Computed values

O vacancy with 2 added H atoms near the amorphous Al2O3/amorphous InGa3Zn2O8 interface (1.1 Å into the amorphous InGa3Zn2O8 from interface 1) was studied in DFT-r2SCAN (remark: one site in one model; a lower structure may be missing; the passivant doesn't stay bonded at the defect; includes a wider rearrangement of the stack; not checked against measurements), where its energy released on binding 2 free H atoms, for EF = E_VBM of amorphous InGa3Zn2O8 equals 8.13 eV and its total binding energy with respect to 2 isolated H atoms (positive = stable), Fermi level at the middle of the a-InGa3Zn2O8 band gap equals 6.42 eV.

the AlH2⁻ + NCO channel of dissociative attachment to AlH2(NCO) in the gas phase was studied in ωB97M-V//ωB97X-D3(BJ) (remark: not checked against measurements), where its thermodynamic threshold (T = 0 K) equals 4.27 eV.

Within HSE06 on r2SCAN geometries, AlN [P63mc, #186] (wurtzite structure, under a constant hydrostatic pressure of 4 GPa, in tension along [2-1-10], other stresses relaxed, stress and strain counted from the hydrostatic state) (remark: on a coarse k-mesh that may miss the band edges) is found to have a band-gap energy at the highest point of the r2SCAN stress–strain curve of 4.62 eV.

Within transition-state theory on ωB97M(2)//PBE0-D3(BJ), the gas-phase reaction Sc(iPr)3 → ScH(iPr)2 + propene (remark: not checked against measurements; the saddle lies below the separated products) is found to have a log10(k∞/s⁻¹) at 200 °C of 4.7, a log10(k∞/s⁻¹) at 300 °C of 6.1 and a log10(k∞/s⁻¹) at 400 °C of 7.1.